Relaxed structures from a DFT study of atomic W adsorbed on Si-terminated tetragonal WSi2(112) precovered with 4.8 CH per nm²

They can include metastable forms and reference structures, such as a clean host or a free molecule. Learned potentials proposed many of the starting structures, and made any amorphous part.

A slab (C6H6Si60W25), relaxed in rev-vdW-DF2 with the first 48 atoms held:
97
Lattice="12.8777 0 0 -3.2607 9.6582 0 0 0 25" pbc="T T F"
Si 3.079 3.092 6
Si 9.518 3.092 6
Si -0.154 6.311 6
Si 6.285 6.311 6
Si 3.051 9.531 6
Si 9.49 9.531 6
Si 5.51 2.3 6.67
Si 11.949 2.3 6.67
Si 2.276 5.519 6.67
Si 8.715 5.519 6.67
Si -0.957 8.739 6.67
Si 5.482 8.739 6.67
W 1.479 1.485 7.322
W 7.918 1.485 7.322
W 4.685 4.705 7.322
W 11.124 4.705 7.322
W 1.451 7.924 7.322
W 7.89 7.924 7.322
Si 3.887 0.671 7.973
Si 10.326 0.671 7.973
Si 0.654 3.89 7.973
Si 7.093 3.89 7.973
Si 3.86 7.109 7.973
Si 10.299 7.109 7.973
Si 3.085 3.098 8.643
Si 9.524 3.098 8.643
Si -0.148 6.317 8.643
Si 6.29 6.317 8.643
Si 3.057 9.537 8.643
Si 9.496 9.537 8.643
W 5.493 2.283 9.294
W 11.932 2.283 9.294
W 2.26 5.503 9.294
W 8.699 5.503 9.294
W -0.973 8.722 9.294
W 5.465 8.722 9.294
Si 1.462 1.468 9.946
Si 7.901 1.468 9.946
Si 4.668 4.688 9.946
Si 11.107 4.688 9.946
Si 1.435 7.907 9.946
Si 7.874 7.907 9.946
Si 3.893 0.676 10.616
Si 10.332 0.676 10.616
Si 0.66 3.896 10.616
Si 7.099 3.896 10.616
Si 3.866 7.115 10.616
Si 10.304 7.115 10.616
W 3.05 9.528 11.242
W 3.082 3.085 11.332
W 9.523 3.107 11.327
W -0.142 6.316 11.308
W 6.288 6.327 11.326
W 9.508 9.531 11.315
Si 11.925 2.283 11.927
Si 2.261 5.51 11.946
Si -0.95 8.744 11.922
Si 5.463 8.741 11.911
Si 5.502 2.271 11.953
Si 8.688 5.529 11.967
Si 7.898 1.492 12.521
Si 11.135 4.747 12.603
Si 1.471 7.928 12.608
Si 1.505 1.498 12.678
Si 4.681 4.692 12.667
Si 7.857 7.952 12.674
W 3.968 0.625 13.217
W 10.315 0.667 13.192
W 0.648 3.892 13.218
W 7.085 3.876 13.205
W 3.849 7.161 13.153
W 10.305 7.163 13.181
Si -0.322 6.385 13.885
Si 6.1 6.392 13.891
Si 3.07 9.511 13.864
Si 9.339 9.64 13.886
Si 2.978 3.267 13.988
Si 9.43 3.402 13.986
Si 11.98 2.312 14.469
Si 2.501 5.55 14.534
Si -0.835 8.773 14.454
Si 8.897 5.582 14.568
Si 5.357 8.767 14.558
Si 5.718 2.347 14.704
C 3.928 2.054 14.982
C 10.203 2.055 15.014
C 0.721 5.383 14.978
C 7.107 5.37 14.99
C -2.566 8.606 15.005
W 8.029 1.447 15.079
H 3.548 1.761 15.966
H 6.748 5.105 15.989
H 0.354 5.155 15.984
H 9.962 8.36 16.011
H 10.105 1.846 16.107
C 6.76 1.767 16.427
H 6.084 1.881 17.281

A slab (C6H6Si60W25), relaxed in rev-vdW-DF2 with the first 48 atoms held:
97
Lattice="12.8777 0 0 -3.2607 9.6582 0 0 0 25" pbc="T T F"
Si 3.079 3.092 6
Si 9.518 3.092 6
Si -0.154 6.311 6
Si 6.285 6.311 6
Si 3.051 9.531 6
Si 9.49 9.531 6
Si 5.51 2.3 6.67
Si 11.949 2.3 6.67
Si 2.276 5.519 6.67
Si 8.715 5.519 6.67
Si -0.957 8.739 6.67
Si 5.482 8.739 6.67
W 1.479 1.485 7.322
W 7.918 1.485 7.322
W 4.685 4.705 7.322
W 11.124 4.705 7.322
W 1.451 7.924 7.322
W 7.89 7.924 7.322
Si 3.887 0.671 7.973
Si 10.326 0.671 7.973
Si 0.654 3.89 7.973
Si 7.093 3.89 7.973
Si 3.86 7.109 7.973
Si 10.299 7.109 7.973
Si 3.085 3.098 8.643
Si 9.524 3.098 8.643
Si -0.148 6.317 8.643
Si 6.29 6.317 8.643
Si 3.057 9.537 8.643
Si 9.496 9.537 8.643
W 5.493 2.283 9.294
W 11.932 2.283 9.294
W 2.26 5.503 9.294
W 8.699 5.503 9.294
W -0.973 8.722 9.294
W 5.465 8.722 9.294
Si 1.462 1.468 9.946
Si 7.901 1.468 9.946
Si 4.668 4.688 9.946
Si 11.107 4.688 9.946
Si 1.435 7.907 9.946
Si 7.874 7.907 9.946
Si 3.893 0.676 10.616
Si 10.332 0.676 10.616
Si 0.66 3.896 10.616
Si 7.099 3.896 10.616
Si 3.866 7.115 10.616
Si 10.304 7.115 10.616
W 9.525 3.087 11.232
W 3.096 3.087 11.335
W -0.167 6.298 11.285
W 3.058 9.533 11.281
W 9.492 9.55 11.34
W 6.282 6.326 11.388
Si 11.94 2.305 11.91
Si 2.271 5.478 11.88
Si 5.449 8.746 11.943
Si 5.515 2.278 11.982
Si 8.709 5.504 11.96
Si -0.984 8.722 11.956
Si 7.933 1.517 12.512
Si 11.081 4.718 12.533
Si 1.415 7.9 12.519
Si 1.473 1.496 12.72
Si 4.733 4.705 12.743
Si 7.882 7.94 12.708
W 3.909 0.654 13.168
W 10.317 0.75 13.171
W 7.164 3.842 13.169
W 0.67 3.921 13.225
W 3.796 7.13 13.199
W 10.315 7.102 13.189
Si 3.002 3.114 13.923
Si 9.472 3.056 13.897
Si 2.792 9.308 13.931
Si 9.306 9.562 13.916
Si -0.224 6.308 14.078
Si 6.195 6.59 14.061
Si 2.151 5.708 14.331
Si 11.837 2.382 14.495
Si -0.742 8.664 14.486
Si 5.955 2.212 14.641
Si 8.853 5.547 14.638
Si 5.361 9.617 14.796
C 7.07 5.252 14.942
C 4.126 2.126 14.99
C 5.182 7.786 14.997
C -2.509 8.551 14.993
W 11.098 4.623 15.113
C 6.928 0.684 15.282
H 4.785 7.383 15.94
H 3.724 1.825 15.965
H 6.733 4.994 15.953
H 10.01 8.251 15.982
H 6.522 0.236 16.211
C 9.849 5.09 16.437
H 9.198 5.413 17.256

A slab (C6H6Si60W24), relaxed in rev-vdW-DF2 with the first 48 atoms held:
96
Lattice="12.8777 0 0 -3.2607 9.6582 0 0 0 25" pbc="T T F"
Si 3.079 3.092 6
Si 9.518 3.092 6
Si -0.154 6.311 6
Si 6.285 6.311 6
Si 3.051 9.531 6
Si 9.49 9.531 6
Si 5.51 2.3 6.67
Si 11.949 2.3 6.67
Si 2.276 5.519 6.67
Si 8.715 5.519 6.67
Si -0.957 8.739 6.67
Si 5.482 8.739 6.67
W 1.479 1.485 7.322
W 7.918 1.485 7.322
W 4.685 4.705 7.322
W 11.124 4.705 7.322
W 1.451 7.924 7.322
W 7.89 7.924 7.322
Si 3.887 0.671 7.973
Si 10.326 0.671 7.973
Si 0.654 3.89 7.973
Si 7.093 3.89 7.973
Si 3.86 7.109 7.973
Si 10.299 7.109 7.973
Si 3.085 3.098 8.643
Si 9.524 3.098 8.643
Si -0.148 6.317 8.643
Si 6.29 6.317 8.643
Si 3.057 9.537 8.643
Si 9.496 9.537 8.643
W 5.493 2.283 9.294
W 11.932 2.283 9.294
W 2.26 5.503 9.294
W 8.699 5.503 9.294
W -0.973 8.722 9.294
W 5.465 8.722 9.294
Si 1.462 1.468 9.946
Si 7.901 1.468 9.946
Si 4.668 4.688 9.946
Si 11.107 4.688 9.946
Si 1.435 7.907 9.946
Si 7.874 7.907 9.946
Si 3.893 0.676 10.616
Si 10.332 0.676 10.616
Si 0.66 3.896 10.616
Si 7.099 3.896 10.616
Si 3.866 7.115 10.616
Si 10.304 7.115 10.616
W 3.086 3.097 11.31
W 9.533 3.096 11.316
W -0.161 6.298 11.305
W 6.287 6.329 11.328
W 3.046 9.541 11.307
W 9.491 9.523 11.328
Si 11.947 2.291 11.938
Si 2.269 5.509 11.948
Si 8.702 5.53 11.92
Si -0.986 8.745 11.941
Si 5.477 8.729 11.883
Si 5.501 2.276 11.986
Si 7.909 1.564 12.537
Si 1.397 7.909 12.509
Si 4.677 4.697 12.64
Si 1.505 1.513 12.667
Si 11.139 4.719 12.662
Si 7.853 7.966 12.704
W 3.906 0.662 13.174
W 10.313 0.712 13.2
W 0.692 3.886 13.199
W 7.095 3.925 13.194
W 10.312 7.119 13.196
W 3.822 7.193 13.18
Si 12.61 0.007 13.922
Si 9.366 3.244 13.903
Si 6.016 6.397 13.922
Si -0.249 6.471 13.928
Si 3.065 3.197 13.964
Si 2.606 9.162 14.144
Si 8.8 5.594 14.443
Si 5.065 9.378 14.374
Si 12.089 2.319 14.495
Si 2.475 5.515 14.519
Si -0.805 8.743 14.51
Si 5.936 2.2 14.655
C 4.119 2.091 14.994
C 10.328 2.147 14.985
C 0.7 5.324 14.974
C 7.078 5.433 15.022
C -2.571 8.545 14.984
C 6.864 0.623 15.286
H 3.711 1.774 15.961
H 9.964 1.897 15.985
H 0.335 5.07 15.973
H 6.753 5.181 16.035
H 9.941 8.278 15.979
H 6.733 0.333 16.342
